Simulation summary

Q: What does DFT (LDA) give for the antipolar Pbca phase of Hf0.5Zr0.5O2 with Sr substituted on 3.12% of the cation sites and 1.56% of the O sites vacant for charge compensation (coherent with the (111) plane of the polar phase at 0% biaxial strain, in its own most stable orientation, one SQS supercell (Zr16Hf15SrO63)) (remark: not checked against measurements)?
A: The smallest of the three pseudocubic lattice parameters is 4.987 Å, the intermediate-length cell edge in the pseudocubic setting is 5.044 Å and the longest edge of the pseudocubic cell is 5.208 Å.

Q: What does DFT-r2SCAN give for (Ba, Nb) co-doped monoclinic Hf0.5Zr0.5O2 (P21/c) with 6.25% Ba and 12.5% Nb on the cation sites (0 GPa, Hf13Zr13Nb4Ba2O64 quasirandom supercell, single configuration) (remark: not checked against measurements; the monoclinic phase is strongly distorted)?
A: The smallest of the three pseudocubic lattice parameters is 5.165 Å, the intermediate-length cell edge in the pseudocubic setting is 5.208 Å and the longest edge of the pseudocubic cell is 5.442 Å.

Q: What does DFT (LDA) give for antipolar Pbca Hf0.5Zr0.5O2 co-doped with 6.25% La and 6.25% Gd on the cation sublattice and charge-compensated by 3.12% vacancies on the O sublattice (0 GPa, Hf14Zr14La2Gd2O62 quasirandom supercell, single configuration) (remark: not checked against measurements)?
A: The smallest of the three pseudocubic lattice parameters is 5.039 Å, the intermediate-length cell edge in the pseudocubic setting is 5.100 Å and the longest edge of the pseudocubic cell is 5.228 Å.

Task: estimate the r²SCAN+rVV10 result for the antipolar Pbca phase of Hf0.5Zr0.5O2 with Mg substituted on 3.12% of the cation sites and 1.56% of the O sites vacant for charge compensation (coherent with the (001) plane of the polar phase at +1% biaxial strain, in its own most stable orientation, one SQS supercell (Zr16Hf15MgO63)) (remark: not checked against measurements).
Answer: smallest of the three pseudocubic lattice parameters 4.981 Å, intermediate-length cell edge in the pseudocubic setting 5.088 Å and longest edge of the pseudocubic cell 5.294 Å

Q: What does DFT-PBEsol give for Sr,Mo co-doped antipolar orthorhombic Pbca HfO2 with 6.25% Sr and 6.25% Mo on the cation sites (0 GPa, Hf28Sr2Mo2O64 quasirandom supercell, single configuration) (remark: not checked against measurements)?
A: The smallest of the three pseudocubic lattice parameters is 5.022 Å, the intermediate-length cell edge in the pseudocubic setting is 5.077 Å and the longest edge of the pseudocubic cell is 5.227 Å.

Task: estimate the DFT-PBEsol result for the tetragonal P42/nmc phase of Hf0.5Zr0.5O2 with Al (6.25% of cation sites) and Ti (3.12% of cation sites), charge-balanced by vacancies on 1.56% of the O sublattice (0 GPa, Zr15Hf14Al2TiO63 quasirandom supercell, single configuration) (remark: not checked against measurements; the tetragonal cell is distorted, and is tetragonal only on average).
Answer: smallest of the three pseudocubic lattice parameters 5.046 Å, intermediate-length cell edge in the pseudocubic setting 5.054 Å and longest edge of the pseudocubic cell 5.179 Å

Q: What does DFT-PBEsol give for Ba,Ta co-doped antipolar orthorhombic Pbca HfO2 with 6.25% Ba and 12.5% Ta on the cation sites (0 GPa, Hf26Ta4Ba2O64 quasirandom supercell, single configuration) (remark: not checked against measurements)?
A: The smallest of the three pseudocubic lattice parameters is 5.026 Å, the intermediate-length cell edge in the pseudocubic setting is 5.080 Å and the longest edge of the pseudocubic cell is 5.251 Å.